We ran rev-vdW-DF2//r²SCAN+rVV10 on the reaction ZnI2* → Zn vacancy + ZnI2(g) at a top Zn atom (originally bonded to 4 Cl) on δ-ZnCl2(100) (1.82 nm² cell) (remark: not checked against measurements) and found that its desorption energy of the etch product is 2.15 eV.
When a Pt atom occupying a Si lattice site (PtSi) in 3C-CSi (total spin moment of 0 μB in the +2 charge state and 1 μB in the +1 charge state) is calculated with HSE06 (remark: the same atoms are lower as another defect; such values missed their lab check), the relaxation energy (charge +2, from the geometry of charge +1) is 0.28 eV, the Huang Rhys factor (charge +2, from the geometry of charge +1) is 4.4, the effective phonon energy (charge +2, along the +2/+1 configuration coordinate) is 55 meV, the relaxation energy (charge +1, from the geometry of charge +2) is 0.30 eV, the Huang Rhys factor (charge +1, from the geometry of charge +2) is 4.4 and the effective phonon energy (charge +1, along the +2/+1 configuration coordinate) is 58 meV.
We ran r²SCAN+rVV10//rev-vdW-DF2 on adsorbed CH2 on Ru(0001) with preadsorbed F at 11.8 atoms/nm² (lateral cell area: 1.02 nm²) (remark: the same calculation in rev-vdW-DF2 missed its lab check on clean surfaces) and found that its formation energy (against CH4(g) and H2(g)) is 1.42 eV and its change in adsorption energy from the clean surface (positive if weaker) is 1.05 eV.
When diffusion of the pair of substitutional S and a vacancy on Al sites along the Σ3 (112)[1-10] symmetric tilt grain boundary in L12 Al3Sc is calculated with r2SCAN (remark: not checked against measurements), the migration barrier (along [1-10]) is 1.55 eV, the migration barrier (along [11-1]) is 1.85 eV, the migration barrier in the easiest direction minus the bulk's is 0.15 eV and the migration barrier in the easiest direction minus the bulk's, plus the segregation energy is -1.68 eV.
When the O atom (of those within 4 Å) whose 1s level changes most at an O vacancy (charge +2) in amorphous InGaZnO_x (In/Ga/Zn molar ratio 1/3/6) is calculated with r²SCAN with half a core hole (remark: such values missed their lab check; a learned potential made the glass; some sites aren't minima in HSE06; most sites include a lasting rearrangement of the glass), the centroid of the O K-edge absorption (over 528 to 548 eV, with 1 eV broadening, calibrated to ZnO's measured peak, mean over 37 sites) is 538.85 eV, the centroid of the O K-edge absorption (over 528 to 548 eV, with 1 eV broadening, calibrated to ZnO's measured peak, lowest of 37 sites) is 538.35 eV, the centroid of the O K-edge absorption (over 528 to 548 eV, with 1 eV broadening, calibrated to ZnO's measured peak, highest of 37 sites) is 539.54 eV, the scatter (1σ) of the centroid of the O K-edge absorption (over 37 sites) is 0.26 eV, the centroid of the O K-edge absorption (over 528 to 548 eV, with 1 eV broadening, calibrated to ZnO's measured peak, mean over the 4 sites where it's bonded to 2 Ga and 1 Zn) is 539.19 eV and the centroid of the O K-edge absorption (over 528 to 548 eV, with 1 eV broadening, calibrated to ZnO's measured peak, mean over the 3 sites where it's bonded to 2 Ga and 2 Zn) is 538.62 eV.
We ran optB88-vdW on rev-vdW-DF2 geometries on an ordered monolayer of the silanetriol C4H12O3Si (O-H* + R-Si(OH)3 → O-Si(OH)2R* + H2O, R = butyl) on Si(111), with one OH on each top Si atom (3.13 molecules per nm², 2 per cell) (remark: this kind of calculation missed its lab check; such changes were mostly too negative; the silanes aren't cross-linked) and found that its change in work function on coating (the step in the vacuum level, with no band bending) is 0.73 eV.
When initially unpassivated rhodium (111) surface with fluorine adsorbed to an areal density of 16.1 atoms/nm² (A = 0.75 nm² per surface cell) is calculated with RPBE//r²SCAN+rVV10 (remark: a rebuilt layer, which a real surface needn't reach; r2SCAN+rVV10 missed its lab check on level shifts; r2SCAN+rVV10's magnetism here may be an artefact), the work function is 7.02 eV and the change in work function from the unmodified surface is 2.03 eV.
When O-substituted NbN(100) (1.3 N per nm² replaced, starting from the bare surface) (A = 0.78 nm² per surface cell) is calculated with r²SCAN+rVV10 (remark: a rebuilt layer, which a real surface needn't reach; from a provisional projection), the mean O-Nb ICOHP (added O bonded to 1 Nb) is -12.02 eV and the mean O-Nb bond order ICOBI (added O bonded to 1 Nb) is 2.00.
When the band of the skeletal bend at Si bonded to three C and O (mixed with the antisymmetric Ga-O stretch of O bonded to two Ga and Si; skeletal bend at N bonded to two C and two Ga; one mode per cell) at the reacting site after the step SiMe3(NMe2) → SiMe3* + NMe2* on adsorbate-free β-Ga2O3(010) surface (A_cell = 1.4 nm²) is calculated with r²SCAN+rVV10 (remark: not checked against measurements; the product may have lower forms), the infrared intensity (per cell, field normal to the surface) is 0.0 km/mol.
We ran HSE06 on r²SCAN geometries on a Zn atom (bonded to 5 O at 1.98 to 2.22 Å) in amorphous InGaZnO_x (In/Ga/Zn molar ratio 3/2/1) (no defects, quench #6) (remark: such values missed their lab check; a learned potential made the glass) and found that its quadrupole coupling C_Q of ⁶⁷Zn is -8.4 MHz.
We ran r²SCAN+rVV10 on C2H4 adsorbed on bare TiN(111), ending in Ti (coverage 1.08 per nm², intact) (remark: the slab's magnetism is unchecked; the slab's magnetism is probably much exaggerated; at best metastable, as a reacted form is lower in r2SCAN+rVV10) and found that its deformation energy of the surface is 0.11 eV, its deformation energy of the adsorbate is 3.48 eV, its interaction energy of the deformed adsorbate and surface is -6.29 eV, its nonlocal dispersion term of the adsorption energy is -0.28 eV, its zero-point energy change on adsorption is -0.05 eV and its highest harmonic wavenumber of the adsorbate is 3078 cm-1.
When an O atom (bonded to 3 Ga; to 4 Ga without the defect; 3.40 Å from the defect) at interstitial H (charge -1; as H on metal; nearest metals In at 1.7 Å, In at 2.3 Å, Ga at 3.0 Å, In at 3.1 Å and Ga at 3.1 Å) in a-InGaO (In:Ga = 1:2) is calculated with r2SCAN (remark: such values missed their lab check; a learned potential made the glass; usually not the lowest form at this charge), the quadrupole coupling C_Q of ¹⁷O is 3.24 MHz and the field-gradient asymmetry η is 0.31.
We ran binary-encounter-Bethe (BEB) theory on G0W0 levels//ωB97X-D3(BJ) on gaseous Ni(dmap) (name: (1-dimethylamino-2-propoxo)nickel) (remark: not checked against measurements) and found that its electron-impact ionization rate coefficient (Maxwellian electrons, kT = 2 eV) is 1.1e-15 m³/s, its electron-impact ionization rate coefficient (Maxwellian electrons, kT = 3 eV) is 6.6e-15 m³/s, its electron-impact ionization rate coefficient (Maxwellian electrons, kT = 5 eV) is 3.5e-14 m³/s and its electron-impact ionization rate coefficient (Maxwellian electrons, kT = 10 eV) is 1.6e-13 m³/s.
We ran r²SCAN on HSE06 geometries on Zn on Ga's site next to a vacancy of N in wurtzite GaN (P63mc) (charge +1, spin 1/2, about Cs symmetry, nucleus: Zn with 3 N at 1.95 to 1.96 Å, part of the defect, 3.5 Å from the atom with the most spin) (remark: this charge is never the stable one) and found that its quadrupole coupling eQVzz/h of ⁶⁷Zn is 65.6 MHz and its net spin on the atom (in its Voronoi cell) is 0.081 electrons.
When the ligand transfer F* + SiCl4 → Cl* + SiFCl3, which hands Cl to the added Zn atom (originally bonded to 5 F) on ZnF2(110) carrying one additional ZnF2 formula unit (A = 1.65 nm² per surface cell) is calculated with ωB97M-V//r²SCAN+rVV10 (remark: not checked against measurements), the adsorption energy before reaction (negative if bound) is -0.73 eV, the reaction energy (from the separated reactants to the adsorbed products, before desorption) is -1.41 eV and the reaction energy (from the separated reactants to the separated products, in the surface's lowest form found) is -0.95 eV.
When the aqueous cleavage of the Si-O bond of SiF3-OAl(OH)3⁻ (a cluster model of a silicate of Al) by water (helped by H3PO4) (1 M etchant, 3 more waters treated explicitly, associative channel, distinct from the lowest-lying path found) is calculated with PBE0-D3(BJ)/SMD//B3LYP-D4 (remark: this method missed its lab check; the metal has fewer neighbors than in many solids, so may react far more easily than its film; the metal may hold too few waters; forms with a further bridge, which can be much lower, were left out), the Gibbs energy barrier at 25 °C (largest rise from the reactants or any minimum reached first) is 57.0 kJ/mol.